Formula  Space group  System  Functional  Remark  Result
Bi2Te2O5(TeO3)2  P21/c  electrons  r2SCAN + SOC  The electrons are so heavy that they may hop rather than move in bands, which the calculation assumes  Seebeck coefficient S at T = 600 K and doping concentration 1e+18 cm⁻³ -743 μV K⁻¹; Seebeck coefficient S at T = 600 K and doping concentration 1e+19 cm⁻³ -545 μV K⁻¹; Seebeck coefficient S at T = 600 K and doping concentration 1e+20 cm⁻³ -346 μV K⁻¹; Seebeck coefficient S at T = 600 K and doping concentration 1e+21 cm⁻³ -148 μV K⁻¹
Mg₂AuAlSe₄  I4̄2m  p-type carriers  HSE06 + SOC  -  Seebeck coefficient S at T = 600 K and doping concentration 1e+18 cm⁻³ 793 μV K⁻¹; Seebeck coefficient S at T = 600 K and doping concentration 1e+19 cm⁻³ 595 μV K⁻¹; Seebeck coefficient S at T = 600 K and doping concentration 1e+20 cm⁻³ 396 μV K⁻¹; Seebeck coefficient S at T = 600 K and doping concentration 1e+21 cm⁻³ 198 μV K⁻¹
Bi₂TeS₂  R3m  p-type carriers  HSE06 + SOC  -  Seebeck coefficient S at T = 600 K and doping concentration 1e+18 cm⁻³ 42 μV K⁻¹
YNb₃S₆  P6₃/mcm  conduction electrons  r2SCAN + SOC  The undoped crystal's own electrons and holes change the coefficient by 10 μV/K or more up to 10¹⁸ per cm³ at 600 K and up to 10¹⁹ at 900 K, and the second set's often at heavier doping and lower temperature too. Those values hang on the gap, and on giving electrons and holes the same relaxation time. r2SCAN usually makes a gap too narrow. HSE06 gives these bands a gap of 0.85 eV  Seebeck coefficient S at T = 600 K and doping concentration 1e+21 cm⁻³ -67 μV K⁻¹
Ba₃ScTe₅  P6₃/mcm  conduction electrons  r2SCAN + SOC  The undoped crystal's own electrons and holes change the coefficient by 10 μV/K or more up to 10²¹ per cm³ at 300 K, up to 10²¹ at 600 K and up to 10²¹ at 900 K, and the second set's often at heavier doping and lower temperature too. Those values, of which some even have their sign reversed, hang on the overlap, and on giving electrons and holes the same relaxation time. r2SCAN can close a real gap. HSE06 gives these bands no gap  Seebeck coefficient S at T = 600 K and doping concentration 1e+18 cm⁻³ -1 μV K⁻¹; Seebeck coefficient S at T = 600 K and doping concentration 1e+20 cm⁻³ 0 μV K⁻¹
marcasite iron ditelluride  Pnnm  p-type carriers  HSE06 + SOC  -  Seebeck coefficient S at T = 600 K and doping concentration 1e+18 cm⁻³ 516 μV K⁻¹; Seebeck coefficient S at T = 600 K and doping concentration 1e+19 cm⁻³ 321 μV K⁻¹; Seebeck coefficient S at T = 600 K and doping concentration 1e+20 cm⁻³ 145 μV K⁻¹; Seebeck coefficient S at T = 600 K and doping concentration 1e+21 cm⁻³ 40 μV K⁻¹
CaBi₂Se₄  R3̄m  p-type carriers  HSE06 + SOC  -  Seebeck coefficient S at T = 600 K and doping concentration 1e+21 cm⁻³ 49 μV K⁻¹
As8Te9  R-3m  holes  r2SCAN + SOC  The undoped crystal's own electrons and holes change the coefficient by 10 μV/K or more up to 10¹⁹ per cm³ at 300 K, up to 10²⁰ at 600 K and up to 10²⁰ at 900 K, and the second set's often at heavier doping and lower temperature too. Those values, of which some even have their sign reversed, hang on the overlap, and on giving electrons and holes the same relaxation time. r2SCAN can close a real gap. HSE06 gives these bands no gap  Seebeck coefficient S at T = 600 K and doping concentration 1e+18 cm⁻³ -18 μV K⁻¹; Seebeck coefficient S at T = 600 K and doping concentration 1e+19 cm⁻³ -7 μV K⁻¹
SiAs₄Te₇  P3̄m1  p-type carriers  r2SCAN + SOC  The undoped crystal's own electrons and holes change the coefficient by 10 μV/K or more up to 10¹⁹ per cm³ at 300 K, up to 10²⁰ at 600 K and up to 10²⁰ at 900 K, and the second set's often at heavier doping and lower temperature too. Those values, of which some even have their sign reversed, hang on the gap, and on giving electrons and holes the same relaxation time. r2SCAN usually makes a gap too narrow. HSE06 gives these bands a gap of 0.17 eV  Seebeck coefficient S at T = 600 K and doping concentration 1e+18 cm⁻³ 7 μV K⁻¹; Seebeck coefficient S at T = 600 K and doping concentration 1e+19 cm⁻³ 29 μV K⁻¹
Cu2SnO3  Imm2  electrons  HSE06 + SOC  -  Seebeck coefficient S at T = 600 K and doping concentration 1e+18 cm⁻³ -18 μV K⁻¹; Seebeck coefficient S at T = 600 K and doping concentration 1e+19 cm⁻³ -20 μV K⁻¹; Seebeck coefficient S at T = 600 K and doping concentration 1e+20 cm⁻³ -37 μV K⁻¹; Seebeck coefficient S at T = 600 K and doping concentration 1e+21 cm⁻³ -33 μV K⁻¹
21H-silicon carbide  -  p-type carriers  r2SCAN + SOC  -  Seebeck coefficient S at T = 600 K and doping concentration 1e+18 cm⁻³ 703 μV K⁻¹; Seebeck coefficient S at T = 600 K and doping concentration 1e+19 cm⁻³ 505 μV K⁻¹; Seebeck coefficient S at T = 600 K and doping concentration 1e+20 cm⁻³ 311 μV K⁻¹; Seebeck coefficient S at T = 600 K and doping concentration 1e+21 cm⁻³ 133 μV K⁻¹
Au₂HfTe₃  C2/m  p-type carriers  r2SCAN + SOC  The undoped crystal's own electrons and holes change the coefficient by 10 μV/K or more up to 10¹⁹ per cm³ at 600 K and up to 10²⁰ at 900 K, and the second set's often at heavier doping and lower temperature too. Those values, of which some even have their sign reversed, hang on the gap, and on giving electrons and holes the same relaxation time. r2SCAN usually makes a gap too narrow. HSE06 gives these bands a gap of 0.71 eV  Seebeck coefficient S at T = 600 K and doping concentration 1e+18 cm⁻³ 23 μV K⁻¹
LuVO₄ (lutetium orthovanadate)  Cmcm  p-type carriers  HSE06 + SOC  -  Seebeck coefficient S at T = 600 K and doping concentration 1e+18 cm⁻³ 753 μV K⁻¹; Seebeck coefficient S at T = 600 K and doping concentration 1e+19 cm⁻³ 555 μV K⁻¹; Seebeck coefficient S at T = 600 K and doping concentration 1e+20 cm⁻³ 357 μV K⁻¹; Seebeck coefficient S at T = 600 K and doping concentration 1e+21 cm⁻³ 168 μV K⁻¹
Bi₂Se₂S  R3̄m  p-type carriers  HSE06 + SOC  -  Seebeck coefficient S at T = 600 K and doping concentration 1e+18 cm⁻³ 31 μV K⁻¹
alpha-lithium orthoborate  -  conduction electrons  r2SCAN + SOC  -  Seebeck coefficient S at T = 600 K and doping concentration 1e+21 cm⁻³ -46 μV K⁻¹
MgS (magnesium sulfide)  P6₃mc  p-type carriers  r2SCAN + SOC  -  Seebeck coefficient S at T = 600 K and doping concentration 1e+18 cm⁻³ 775 μV K⁻¹; Seebeck coefficient S at T = 600 K and doping concentration 1e+19 cm⁻³ 577 μV K⁻¹; Seebeck coefficient S at T = 600 K and doping concentration 1e+20 cm⁻³ 382 μV K⁻¹; Seebeck coefficient S at T = 600 K and doping concentration 1e+21 cm⁻³ 204 μV K⁻¹
Cu₂Te₂Se₅  C2/m  p-type carriers  r2SCAN + SOC  The undoped crystal's own electrons and holes change the coefficient by 10 μV/K or more up to 10²¹ per cm³ at 300 K, up to 10²¹ at 600 K and up to 10²¹ at 900 K, and the second set's often at heavier doping and lower temperature too. Those values hang on the overlap, and on giving electrons and holes the same relaxation time. r2SCAN can close a real gap  Seebeck coefficient S at T = 600 K and doping concentration 1e+18 cm⁻³ 13 μV K⁻¹; Seebeck coefficient S at T = 600 K and doping concentration 1e+19 cm⁻³ 14 μV K⁻¹
CaAlH₅ (calcium aluminum pentahydride)  P2₁/c  conduction electrons  r2SCAN + SOC  -  Seebeck coefficient S at T = 600 K and doping concentration 1e+21 cm⁻³ -34 μV K⁻¹
Bi₄Se₅S  C2/m  p-type carriers  r2SCAN + SOC  The undoped crystal's own electrons and holes change the coefficient by 10 μV/K or more up to 10²⁰ per cm³ at 300 K, up to 10²¹ at 600 K and up to 10²¹ at 900 K, and the second set's often at heavier doping and lower temperature too. Those values, of which some even have their sign reversed, hang on the overlap, and on giving electrons and holes the same relaxation time. r2SCAN can close a real gap. HSE06 gives these bands a gap of 0.07 eV  Seebeck coefficient S at T = 600 K and doping concentration 1e+20 cm⁻³ 2 μV K⁻¹
Bi₄GeTe₆S  P3̄m1  p-type carriers  r2SCAN + SOC  The undoped crystal's own electrons and holes change the coefficient by 10 μV/K or more up to 10¹⁹ per cm³ at 300 K, up to 10²⁰ at 600 K and up to 10²⁰ at 900 K, and the second set's often at heavier doping and lower temperature too. Those values, of which some even have their sign reversed, hang on the gap, and on giving electrons and holes the same relaxation time. r2SCAN can close a real gap. HSE06 gives these bands a gap of 0.06 eV  Seebeck coefficient S at T = 600 K and doping concentration 1e+18 cm⁻³ -7 μV K⁻¹; Seebeck coefficient S at T = 600 K and doping concentration 1e+19 cm⁻³ 46 μV K⁻¹
beta-Na2S2  P63/mmc  electrons  r2SCAN + SOC  -  Seebeck coefficient S at T = 600 K and doping concentration 1e+21 cm⁻³ -50 μV K⁻¹
Rb₂Au₃Tl  Pmma  p-type carriers  HSE06 + SOC  -  Seebeck coefficient S at T = 600 K and doping concentration 1e+21 cm⁻³ 6 μV K⁻¹
half-Heusler TiPtSn  F4̄3m  p-type carriers  HSE06 + SOC  -  Seebeck coefficient S at T = 600 K and doping concentration 1e+18 cm⁻³ 711 μV K⁻¹; Seebeck coefficient S at T = 600 K and doping concentration 1e+19 cm⁻³ 513 μV K⁻¹; Seebeck coefficient S at T = 600 K and doping concentration 1e+20 cm⁻³ 317 μV K⁻¹; Seebeck coefficient S at T = 600 K and doping concentration 1e+21 cm⁻³ 140 μV K⁻¹
TiRuIrIn  F4̄3m  conduction electrons  HSE06 + SOC  -  Seebeck coefficient S at T = 600 K and doping concentration 1e+19 cm⁻³ -69 μV K⁻¹